DFT results

Task: estimate the HSE06 result for Sr4GeS5 (I4, #79) (at 1 GPa) (remark: without LO-TO splitting).
Answer: maximum zone-center phonon frequency (no LO-TO splitting) 276 cm^-1

Q: What does r²SCAN give for ZnCuSn2P3Sb (P1)?
A: The heat of formation is -0.10 eV/atom.

Q: What does r²SCAN+D3(BJ)-ATM give for ScAg2GaS4 (I-4, #82)?
A: The volume per atom is 22.6 Å³/atom.

Task: estimate the PET-OMat-S (machine-learned potential) result for ordered Mg0.25Cd0.75S0.25Te0.75 (Amm2, #38).
Answer: bulk elastic modulus 38 GPa

Task: estimate the WC result for Pt2Cd (P-3m1, #164) (in the Pt2Ag lattice).
Answer: density of states N(E) averaged over approximately EF ± 0.2 eV 0.509 states/eV per atom and average electron speed at the Fermi level 6.790 10⁵ m/s

Task: estimate the PET-OMat-S (machine-learned potential) result for MnPt5 (Cmmm, #65).
Answer: volume per atom 15.3 Å³/atom

Q: What does HSE06 give for zincblende cadmium telluride (at 1 GPa)?
A: The theoretical electronic band gap is 1.61 eV.
Measurements on CdTe (F-43m) at ambient pressure find a band gap of 1.56 eV (bulk).

Q: What does r²SCAN give for MgIn2GeN4 (I-42m, #121) (biaxially strained by -1.5% in the (100) plane)?
A: The volume per atom is 13.4 Å³/atom.

Task: estimate the MACE-MPA-0 (machine-learned potential) result for chalcopyrite BeGeN2.
Answer: lowest zone-center optical phonon frequency (negative if imaginary) 255.6 cm^-1

Task: estimate the HSE06 result for CaLaZn2As2 (P-3m1) (remark: doubtful: the average over energy may be far from the value at the Fermi level itself, and can even change the other way).
Answer: density of states N(E) averaged over approximately EF ± 0.2 eV 0.409 states/eV per atom

Task: estimate the rev-vdW-DF2 result for Ca2PdIn (P4/mmm, #123).
Answer: density of states N(E) averaged over approximately EF ± 0.2 eV 0.487 states/eV per atom and average electron speed at the Fermi level 6.592 10⁵ m/s

Q: What does HSEsol give for Zr2Hf3Ir (R-3m, #166)?
A: The volume per atom is 20.8 Å³/atom.

Task: estimate the vdW-DF-cx result for ordered WGe0.2Si0.8 (P4/mmm, #123) (remark: doubtful: it includes the strain energy of another functional's geometry).
Answer: heat of formation 0.15 eV/atom

Q: What does LDA give for ordered CaCuSb0.5As0.5 (Imma, #74)?
A: The volume per atom is 19.9 Å³/atom.

Task: estimate the MACE-MPA-0 (machine-learned potential) result for Ba2RuZnO6 (Fm-3m) (remark: not the ground state; without LO-TO splitting).
Answer: maximum zone-center phonon frequency (no LO-TO splitting) 667 cm^-1

Task: estimate the PBEsol result for Ba2CaZn3O3S3 (R3, #146) (biaxially strained by -1.5% in the (0001) plane).
Answer: theoretical electronic band gap 2.58 eV